Simulation summary

[HSE06//r2SCAN+rVV10] Ge(111), with one H on each top Ge atom, after adsorbing 1.6 HCl per nm², removal of one surface atom as GeCl2(g), 1.25 nm² cell (remark: not checked against measurements; a rebuilt layer, which a real surface needn't reach; an upper bound): removal energy at the easiest site found, with any ligands taken from the surface = 2.49 eV
[DD-PBE0 on HSE06 geometries] ferroelectric orthorhombic hafnium dioxide, Al-for-Hf substitution neighboring a N-for-O substitution, charge +1, spin 1/2, on the O site with 3 Hf at a mean 2.10 Å, about C1 symmetry, nucleus: Al with 4 O at 1.81 to 2.02 Å and 1 N at 1.93 Å, part of the defect, 1.93 Å from the atom with the most spin (remark: the electron may be partly the host's own): ²⁷Al nuclear quadrupole coupling constant (NQCC) = -10.3 MHz, N↑ − N↓ in the atom's Voronoi cell = -0.004 electrons
[r2SCAN+rVV10] RP-phase Ba₄Zr₃O₁₀, (001) film at -2% biaxial strain, space group Cmce, the ideal Ruddlesden-Popper cell's axes a ≤ b (remark: this method missed its lab check; the Ruddlesden-Popper cell can't hold tilts that may lower it; r2SCAN+rVV10 missed a lab check of how strain shifts anatase's soft mode): soft TO mode frequency for E ∥ a = 128 cm-1, soft-mode frequency along the b axis = 128 cm-1, frequency of the soft mode polarized along c = 148 cm-1, ratio of the soft-mode dielectric strength to the ionic permittivity along a = 0.17, proportion of the ionic dielectric response along b arising from the soft phonon = 0.17, fractional soft-mode contribution to ε_ion along c = 0.35
[BEEF-vdW on rescaled rev-vdW-DF2 geometries] Mo(100) with one Mo atom 4.6 Å below the surface replaced by Nb (remark: the same calculation in rev-vdW-DF2 missed its lab check on pure metals): ΔE_sub (Nb from Nb(s), Mo to Mo(s)) = -0.21 eV
[transition-state theory with Eckart tunneling on ωB97M-V//ωB97X-D3(BJ)] protolytic elimination of CH₃OH from Ta(CH₃O)₅ + HI to form Ta(CH₃O)₄I in the gas phase (remark: this method missed its lab check on rates; a lower saddle may exist; overstated, as the saddle lies below the reactants): base-10 logarithm of the high-pressure-limit probability of reaction per collision at 100 °C = -2.6, base-10 logarithm of the high-pressure-limit probability of reaction per collision at 200 °C = -3.1, base-10 logarithm of the high-pressure-limit probability of reaction per collision at 300 °C = -3.4, base-10 logarithm of the high-pressure-limit probability of reaction per collision at 400 °C = -3.6
[transition-state theory on RPBE with PBEsol's prefactor] lone Si ad-atom on W(211) (remark: the same calculation in r2SCAN+rVV10 missed its lab check on barriers): surface-diffusion hop rate per path, second-lowest-barrier direction, 25 °C = 1.5e-15 s⁻¹, surface-diffusion hop rate per path, second-lowest-barrier direction, 100 °C = 5e-10 s⁻¹, surface-diffusion hop rate per path, second-lowest-barrier direction, 250 °C = 0.0010 s⁻¹, surface-diffusion hop rate per path, second-lowest-barrier direction, 400 °C = 3.2 s⁻¹
[HSE] theta-Al2O3 (space group C2/m), Ta migration by the interstitial mechanism, path: the lowest for long-range travel along one line, charge +2 (remark: not checked against measurements): activation energy for migration = 1.85 eV
[HSE06-D3(BJ)//r2SCAN+rVV10] amorphous Si₃N₄ with NH₂ and NH surface densities of 4.3 and 4.3 nm⁻², etch step (*N)2(*NH)Si(NH2) + HF(g) → (*N)(*NH)SiF(NH2) + *NH (HF breaking the Si-N back bond (to *N)), at the Si that starts bonded to N at 1.71, N at 1.71, N at 1.81 and N at 1.85 Å, whose 1.85 Å bond breaks, 1.16 nm² cell (remark: not checked against measurements; one patch of a glass that a learned potential made; one site of one small amorphous model; the surface is metastable, as it has a lower form): adsorption energy of the pre-reaction complex (negative if exothermic) = -0.89 eV